Simulation summary

Calculations on one Rh atom replacing one Al atom 5.3 Å under the Al-terminated (110) face of Al3Ta with rev-vdW-DF2 yield a vertical position of Rh above the clean surface's outermost atoms of -5.37 angstrom, a Δr(Rh) relative to the lattice site of 0.03 angstrom, a distance between Rh and the closest Al atom of 2.62 angstrom, a distance between Rh and the closest Ta atom of 2.90 angstrom, an atoms-in-molecules (AIM) charge of rhodium of -2.21 e and a maximum host-atom displacement of 0.15 angstrom. Calculations on Rh in place of one Ti atom 5.1 Å below the Si/Ti-terminated Ti5Si3(0001) surface with rev-vdW-DF2 yield a vertical position of Rh above the clean surface's outermost atoms of -5.10 angstrom, a Δr(Rh) relative to the lattice site of 0.19 angstrom, a distance between Rh and the closest Si atom of 2.50 angstrom, a distance between Rh and the closest Ti atom of 3.03 angstrom, an atoms-in-molecules (AIM) charge of rhodium of -0.95 e and a maximum host-atom displacement of 0.12 angstrom. Calculations on Rh in place of one Ti atom in the top plane of the Ti(0001) surface with rev-vdW-DF2 (remark: magnetic, but relaxed without spin) yield a vertical position of Rh above the clean surface's outermost atoms of -0.30 angstrom, a Δr(Rh) relative to the lattice site of 0.65 angstrom, a distance between Rh and the closest Ti atom of 2.51 angstrom, an atoms-in-molecules (AIM) charge of rhodium of -1.76 e and a maximum host-atom displacement of 0.18 angstrom. With rev-vdW-DF2, we obtain for one Rh atom replacing one Al atom 2.8 Å under the Al-terminated (100) face of RuAl a vertical position of Rh above the clean surface's outermost atoms of -2.81 angstrom, a Δr(Rh) relative to the lattice site of 0.01 angstrom, a distance between Rh and the closest Ru atom of 2.60 angstrom, a distance between Rh and the closest Al atom of 2.79 angstrom, an atoms-in-molecules (AIM) charge of rhodium of -0.32 e and a maximum host-atom displacement of 0.04 angstrom.